First-principles data

We ran PW91 on a neutral Be-on-Zn antisite in BeZnSe2 (P3m1) (36-atom cell, from the pure elements) (remark: doubtful: it includes the strain energy of another functional's geometry) and found that its formation energy is -0.31 eV. When a neutral Al vacancy in ordered Al0.75Ga0.25As (#215) (vs. pure elements, 32 atoms/cell) is calculated with SevenNet-l3i5 (machine-learned potential), the formation energy is 2.42 eV.